* orthorhombic Bi2 Ca4 Te1 (Pbam): HSE06 calculated lowest direct bandgap 0.96 eV
* hexagonal K1 Sb1 Zn1 (P63/mmc): r²SCAN+rVV10 volumetric mass density 4.12 g/cm^3, ΔE vs. competing phases -99 meV per atom, cohesive energy of the solid 2.30 eV atom⁻¹
* LaZrPt (I4/mmm): PBE volume 25.2 Å^3/atom
* trigonal Cl1 Rh1 Te1 (P-3m1), (0001) face: r²SCAN+rVV10 surface energy 0.13 J m-2
* ZrSiSe (P4/nmm): LDA volumetric mass density 6.22 g/cm^3, density of states at the Fermi energy 0.12 per eV per atom [experiment: density = 5.98 g/cm³ (tetragonal, X-ray density)]
* tetragonal Ge1 La1 Sc1 (I4/mmm): r²SCAN+rVV10 volume 25.8 Å^3/atom
* orthorhombic Ba1 H3 Na1 (Pnma): HSE06 calculated lowest direct bandgap 3.54 eV
* hexagonal ordered K0.5Na0.5Po (P63/mmc): r²SCAN+rVV10 calculated energy band gap 0.08 eV
* scandium aluminate perovskite: PBE0 magnetic moment 0.00 Bohr magnetons per atom
* crystal of SnS grown at anion share 1 and a temperature of 300 °C, with potassium doping of 10^16.3 per cm³: VASP (PBEsol with hybrid band edges) common logarithm of the number of holes per cubic centimeter 18.29, acceptor ionisation energy 0.00140 eV, log₁₀ of the solute saturation concentration in cm⁻³ 18.72, thermodynamic supersaturation -0.325 eV
* HgInAsSe (R3m): PBE volume 30.1 Å^3/atom
* cubic Re1 Tc1 Zr2 (Fm-3m), (331) face: r²SCAN+rVV10 vacuum work function 4.11 eV
* orthorhombic Ge1 Nb3 Si2 V2 (Cmcm): r²SCAN E_form -0.64 eV atom⁻¹
* rhombohedral Ca7 O17 V4 (R-3m): r²SCAN volume 14.1 Å^3/atom
* Hf2Pb (P4/nmm), (001) surface: r²SCAN+rVV10 vacuum work function 4.80 eV
* trigonal Ba2 Rh1 (P-3m1): PBE volumetric mass density 4.77 g/cm^3, ΔE vs. competing phases -64 meV per atom, cohesive energy of the solid 3.33 eV atom⁻¹, density of states at the Fermi energy 0.73 per eV per atom